Calculated properties

Sr2Mn2O5 [Pbam, No. 55], double counting: following, kelvin: 600; r²SCAN+DMFT at 600 K, paramagnetic; band gap of the paramagnetic state from DMFT 1.6 eV; largest dynamically screened local magnetic moment along a single axis in the paramagnetic phase (DMFT) 3.81 Bohr magnetons; largest equal-time local moment ⟨m_z²⟩^(1/2) from dynamical mean-field theory (DMFT) 3.91 Bohr magnetons